DFT results

According to r²SCAN, VNi (P2/m) (remark: doubtful: the result may have an error that comes from the set-up or the analysis) has a Ni-site bond distance averaged over the first neighbor shell of 2.592 Å.
According to r²SCAN, Sc4TiVNi6 (C2/m) has a Ni-site bond distance averaged over the first neighbor shell of 2.821 Å.